With r²SCAN, we obtain for CaNiCd2 (Cmcm) a mean ε2 of the transitions between bands from 800 to 2500 nm of 35.2, a mean absorption of a small sphere in water from 700 to 1350 nm of 5.1 μm² per μm³ and a mean absorption of a small sphere in water from 400 to 700 nm of 22.2 μm² per μm³.
Calculations on cubic Nb2BaKO6 (Fm-3m) with r²SCAN yield a mean ε2 of the transitions between bands from 800 to 2500 nm of 0.2, a mean absorption of a small sphere in water from 700 to 1350 nm of 39.1 μm² per μm³ and a mean absorption of a small sphere in water from 400 to 700 nm of 1.1 μm² per μm³.
With r²SCAN, we obtain for rhombohedral NiCu3S8 (R-3) a mean ε2 of the transitions between bands from 800 to 2500 nm of 8.4, a mean absorption of a small sphere in water from 700 to 1350 nm of 17.7 μm² per μm³ and a mean absorption of a small sphere in water from 400 to 700 nm of 12.0 μm² per μm³.
With r²SCAN, we obtain for cubic PtCa2Li (Fm-3m) a mean ε2 of the transitions between bands from 800 to 2500 nm of 27.8, a mean absorption of a small sphere in water from 700 to 1350 nm of 6.8 μm² per μm³ and a mean absorption of a small sphere in water from 400 to 700 nm of 36.4 μm² per μm³.
Calculations on ZrPdP (Pnma) with r²SCAN yield a mean ε2 of the transitions between bands from 800 to 2500 nm of 23.8, a mean absorption of a small sphere in water from 700 to 1350 nm of 5.1 μm² per μm³ and a mean absorption of a small sphere in water from 400 to 700 nm of 11.8 μm² per μm³.
Calculations on tetragonal SnNb2 (I4/mmm) with r²SCAN yield a mean ε2 of the transitions between bands from 800 to 2500 nm of 29.9, a mean absorption of a small sphere in water from 700 to 1350 nm of 3.9 μm² per μm³ and a mean absorption of a small sphere in water from 400 to 700 nm of 10.7 μm² per μm³.
With r²SCAN, we obtain for Zr2Ni12P7 (P-6) a mean ε2 of the transitions between bands from 800 to 2500 nm of 43.4, a mean absorption of a small sphere in water from 700 to 1350 nm of 5.8 μm² per μm³ and a mean absorption of a small sphere in water from 400 to 700 nm of 15.4 μm² per μm³.
With r²SCAN, we obtain for LiMg (Fd-3m) a mean ε2 of the transitions between bands from 800 to 2500 nm of 29.8, a mean absorption of a small sphere in water from 700 to 1350 nm of 4.6 μm² per μm³ and a mean absorption of a small sphere in water from 400 to 700 nm of 12.4 μm² per μm³.
With r²SCAN, we obtain for trigonal Ga3Mg5 (P-31m) a mean ε2 of the transitions between bands from 800 to 2500 nm of 69.1, a mean absorption of a small sphere in water from 700 to 1350 nm of 1.7 μm² per μm³ and a mean absorption of a small sphere in water from 400 to 700 nm of 6.9 μm² per μm³.
With r²SCAN, we obtain for monoclinic CoCu4Li3O8 (C2/m) a mean ε2 of the transitions between bands from 800 to 2500 nm of 6.9, a mean absorption of a small sphere in water from 700 to 1350 nm of 8.0 μm² per μm³ and a mean absorption of a small sphere in water from 400 to 700 nm of 22.2 μm² per μm³.